When the (1 0 0) face of tetragonal ZrTaC₂ in P4/nmm (4.8 Å thick film) is calculated with MS1, the near-Fermi-level density of states (DOS, window half-width ≈ 0.2 eV) is 0.403 states/eV per atom.
When the (1 1 0) face of orthorhombic Pd₃InSn₂ in Cmcm (12.2 Å thick film) is calculated with HISS, the near-Fermi-level density of states (DOS, window half-width ≈ 0.2 eV) is 0.383 states/eV per atom.
We ran DFT (LDA) on the (1 1 0) face of tetragonal Nb₄WMo₅ in P4/mmm (9.0 Å thick film) (remark: doubtful) and found that its near-Fermi-level density of states (DOS, window half-width ≈ 0.2 eV) is 0.774 states/eV per atom.
When the (1 1 0) face of tetragonal Nb₅Pd₄As₄ in I4/m (22.2 Å thick film) is calculated with vdW-DF2, the near-Fermi-level density of states (DOS, window half-width ≈ 0.2 eV) is 0.478 states/eV per atom.
We ran DFT (LDA) on the (101̄0) face of trigonal Ru₃Ir₂Co in P3̄m1 (4.6 Å thick film) and found that its near-Fermi-level density of states (DOS, window half-width ≈ 0.2 eV) is 1.668 states/eV per atom, its near-EF spin polarization is 6.60 % and its maximum site-projected spin moment is 1.474 Bohr magnetons.
We ran DFT-r2SCAN on the (1 1 1) face of alpha′-Ag₃In (7.2 Å thick film) (remark: doubtful: the k-mesh, or the interpolation on it, may be too coarse) and found that its near-Fermi-level density of states (DOS, window half-width ≈ 0.2 eV) is 0.485 states/eV per atom.
When the (1 0 0) face of tetragonal Pd₇GaAs₂ in I4/mmm (3.9 Å thick film) is calculated with DFT-r2SCAN, the near-Fermi-level density of states (DOS, window half-width ≈ 0.2 eV) is 0.543 states/eV per atom.
When the (0 1 0) face of monoclinic Sc₆SiS₅ in C2/m (11.0 Å thick film) is calculated with DFT-r2SCAN, the near-Fermi-level density of states (DOS, window half-width ≈ 0.2 eV) is 0.544 states/eV per atom.
We ran r²SCAN+SOC on the (1 0 1) face of tetragonal ScTi₂Ru₃ in P4/mmm (11.7 Å thick film) and found that its near-Fermi-level density of states (DOS, window half-width ≈ 0.2 eV) is 0.416 states/eV per atom.
When the (1 1 0) face of tetragonal RuCuAl₃ in I4mm (4.4 Å thick film) is calculated with DFT (LDA) (remark: doubtful), the near-Fermi-level density of states (DOS, window half-width ≈ 0.2 eV) is 0.502 states/eV per atom.
We ran vdW-DF-cx on the (0 0 1) face of orthorhombic Ru₄Ni in Immm (6.5 Å thick film) and found that its near-Fermi-level density of states (DOS, window half-width ≈ 0.2 eV) is 1.254 states/eV per atom.
When the (0 1 0) face of monoclinic Hf₂TiCrC₄ in C2/m (6.3 Å thick film) is calculated with DFT-PBEsol, the near-Fermi-level density of states (DOS, window half-width ≈ 0.2 eV) is 0.477 states/eV per atom and the maximum site-projected spin moment is 0.000 Bohr magnetons.
When the (1 1 0) face of tetragonal CaLaS₂ in P4/mmm (8.6 Å thick film) is calculated with DFT-r2SCAN (remark: doubtful), the near-Fermi-level density of states (DOS, window half-width ≈ 0.2 eV) is 0.330 states/eV per atom.
We ran DFT-HSE06 on the (11-20) surface of beta-USi2 in P6/mmm (8.0 Å film) (remark: doubtful: the cells may be in different spin or electronic states, so their differences needn't come from the stated change) and found that its near-Fermi-level density of states (DOS, window half-width ≈ 0.2 eV) is 0.445 states/eV per atom, its near-EF spin polarization is -20.74 % and its maximum site-projected spin moment is 2.188 Bohr magnetons.
When the (100) surface of TaZn8 in I4/mmm (8.2 Å film) is calculated with r²SCAN+rVV10+SOC, the near-Fermi-level density of states (DOS, window half-width ≈ 0.2 eV) is 0.427 states/eV per atom.
We ran v2-sregTM on Y2ScAu in Imm2 and found that its near-Fermi-level density of states (DOS, window half-width ≈ 0.2 eV) is 0.995 states/eV per atom and its Fermi-surface average of vF is 2.645 10⁵ m/s.
When a (100) film of SrPd2Si2 (about 8 Å thick) is calculated with DFT-r2SCAN, the near-Fermi-level density of states (DOS, window half-width ≈ 0.2 eV) is 0.578 states/eV per atom.
We ran r²SCAN+SOC on the (1 0 0) face of orthorhombic ZrWGe in Pnma (14.0 Å thick film) and found that its near-Fermi-level density of states (DOS, window half-width ≈ 0.2 eV) is 0.527 states/eV per atom.
We ran DFT-r2SCAN on the (101) surface of TaMoN in P4/nmm (8.6 Å film) and found that its near-Fermi-level density of states (DOS, window half-width ≈ 0.2 eV) is 0.487 states/eV per atom.
When the (1 0 0) face of orthorhombic VPtB in Cmcm (9.3 Å thick film) is calculated with SOGGA, the near-Fermi-level density of states (DOS, window half-width ≈ 0.2 eV) is 0.704 states/eV per atom.
When orthorhombic Ti₂TaRu₃ in Cmmm is calculated with GAM, the near-Fermi-level density of states (DOS, window half-width ≈ 0.2 eV) is 0.543 states/eV per atom.
When the (311) surface of fluorite-type PtAl2 in Fm-3m (7.1 Å film) is calculated with DFT-r2SCAN, the near-Fermi-level density of states (DOS, window half-width ≈ 0.2 eV) is 0.494 states/eV per atom.
When the (010) surface of Ba3Ge4 in Immm (10.0 Å film) is calculated with HISS, the near-Fermi-level density of states (DOS, window half-width ≈ 0.2 eV) is 0.351 states/eV per atom.
When tetragonal HfNbMn₂ in P4/mmm is calculated with MVS, the near-Fermi-level density of states (DOS, window half-width ≈ 0.2 eV) is 1.063 states/eV per atom, the Fermi-surface average of vF is 3.773 10⁵ m/s, the near-EF spin polarization is -25.75 % and the maximum site-projected spin moment is 2.137 Bohr magnetons.
When hexagonal ScPdP in P6̄2m is calculated with r²SCAN+SOC, the near-Fermi-level density of states (DOS, window half-width ≈ 0.2 eV) is 0.146 states/eV per atom.
We ran DFT-r2SCAN on a 2D form of monoclinic HfZrV₂Se₈ in C2/m (2 layers thick) and found that its near-Fermi-level density of states (DOS, window half-width ≈ 0.2 eV) is 0.285 states/eV per atom, its near-EF spin polarization is 63.21 % and its maximum site-projected spin moment is 1.439 Bohr magnetons.
We ran HSEsol+SOC on the (1 1 0) face of cubic CaLaPdAu in F4̄3m (7.6 Å thick film) and found that its near-Fermi-level density of states (DOS, window half-width ≈ 0.2 eV) is 0.600 states/eV per atom.
When Be2Hf in P6/mmm is calculated with DFT-PBEsol, the near-Fermi-level density of states (DOS, window half-width ≈ 0.2 eV) is 0.539 states/eV per atom and the Fermi-surface average of vF is 4.895 10⁵ m/s.
We ran GAM on the (1 0 1) face of tetragonal CaZr₄Zn₅ in P4/mmm (13.2 Å thick film) and found that its near-Fermi-level density of states (DOS, window half-width ≈ 0.2 eV) is 0.900 states/eV per atom.
When the (100) surface of V5Pd in C2/m (13.3 Å film) is calculated with WC, the near-Fermi-level density of states (DOS, window half-width ≈ 0.2 eV) is 1.046 states/eV per atom.
When the (110) surface of TaCu2Zn3 in P4/mmm (4.0 Å film) is calculated with DFT (LDA) (remark: doubtful), the near-Fermi-level density of states (DOS, window half-width ≈ 0.2 eV) is 0.447 states/eV per atom.
We ran DFT-r2SCAN on a (100) film of LaPdGaAl2 (about 9 Å thick ({100} on the underlying tetragonal axes), with Si for the outermost Al) and found that its near-Fermi-level density of states (DOS, window half-width ≈ 0.2 eV) is 0.488 states/eV per atom.